| Formula | Symmetry | Case | Method | Remark | Result |
|---|---|---|---|---|---|
| cubic Y₂O₃ | - | N_O-N_O complex, in its lowest form at each charge | HSE | the supercell may bias an open shell's anisotropy; not checked against measurements | formation energy change ΔE_form at the VBM for defect charge +2 and a -1.5% hydrostatic change in cell volume 94 meV; formation energy change ΔE_form at the VBM for defect charge +2 and a +1.5% hydrostatic change in cell volume -97 meV; ΔE_f at -2% biaxial strain in the (001) plane, lowest-energy defect orientation, q = +2, E_F = E_VBM -41 meV; ΔE_f at +2% biaxial strain in the (001) plane, lowest-energy defect orientation, q = +2, E_F = E_VBM -163 meV; E_form(ε = -1%) − E_form(ε = 0), uniaxial σ ∥ [110], q = +2, E_F = E_V, lowest-energy orientation -43 meV; E_form(ε = +1%) − E_form(ε = 0), uniaxial σ ∥ [110], q = +2, E_F = E_V, lowest-energy orientation -40 meV |
| amorphous In-Zn oxide (In:Zn = 1:2) | - | O atom (bonded to 5 Zn at 2.05 to 2.36 Å), defect-free, quenched sample 3 | r²SCAN with semicore states | such values missed their lab check; a learned potential made the glass | C_Q(¹⁷O) -2.73 MHz |
| transition state in the aqueous oxidation of the Si-Sb bond of SiH2(OH)-SbH2 (a cluster model of antimony-doped silicon) by H2O2 with HF | - | 3 further explicit waters, etchant at 1 mol/L, its parts already together, one-step oxidation; at this point: Si-O forms, Sb-O forms, Si-Sb breaks, O-O breaks and 3 H transfers | B3LYP-D4/C-PCM | - | length of the Si–Sb bond to the leaving group 2.742 Å; imaginary frequency magnitude 205 cm-1; length of the partially formed Si-O bond 1.808 Å; forming bond–leaving group bond angle 78 degrees |
| W-site Zn in amorphous Ru₄₆W₂₈N₂₆ | - | mean over sites | PBEsol on r²SCAN geometries | not checked against measurements; a learned potential made the glass; only 1 site gave a value; sites were chosen for an easy hop of the host's atom | E_b(solute–V_W), neighbouring pair, positive for attraction -0.98 eV; E_a(vacancy hop) − E_a(W self-hop), from barrier difference minus vacancy binding -0.10 eV |
| Ga at the Mo(110)/Ru(0001) coincidence interface | - | one solute atom per 1.05 nm², matched at 15:16 surface cells, rotated by 24.7°, Ru strained by 3% and 0.9% | r²SCAN | this method missed its lab check; an idealized interface, with no sites tried inside the Ru | Rice-Wang change in work of separation per solute atom, solute on the Ru fracture surface (negative if embrittling) -0.29 eV; change in work of separation per area for cleavage that leaves the solute on ruthenium -0.04 J/m^2 |
| adsorbate-free rutile SnO₂(110) | - | etch step *Sn + *OH + HCl(g) → *Sn-Cl + H2O(g) (HCl turning OH into H2O; once the site has reacted with 1 HCl), 1.29 nm² cell | r²SCAN+rVV10 | not checked against measurements; sensitive to the slab's thickness | net energy change from isolated reactants to isolated products 1.17 eV; net energy change from separated reactants to separated products at the best site located 0.16 eV; energy of the adsorbed products relative to the separated reactants -1.10 eV |
| ZrO₂:(Nb,N) in the polar Pca2₁ phase, 6.25% cation-site Nb and 3.12% anion-site N | - | stress-free, one quasi-random Zr30Nb2O62N2 cell, uniform polarization reversal with oxygen crossing the cation planes, through Pbcm | r²SCAN | not checked against measurements | transition-state energy for polarization switching, relative to the initial polar state 138.6 meV per formula unit; relative energy of the reversed state (initial state = 0, dopants not redistributed) 9.5 meV per formula unit; P_sp (half the switching charge along c) 67.7 μC/cm2 |
| rutile GeO₂ | P4₂/mnm, no. 136 | point defect Cr_Ge, charge -1, spin 3/2, about D2h symmetry, nucleus: O with 3 Ge at 1.86 to 1.92 Å, 3.46 Å from the atom with the most spin, mean of 4 alike | HSE | - | Fermi contact hyperfine coupling a_iso of ¹⁷O -0.99 MHz; ¹⁷O anisotropic HFCC A_aniso (A∥ = A_iso + 2A_aniso) -0.26 MHz; ¹⁷O quadrupolar coupling constant C_Q 7.95 MHz; η 0.02; net spin within the atom's Voronoi cell 0.002 electrons; integrated p spin density inside the atomic PAW sphere 0.001 electrons |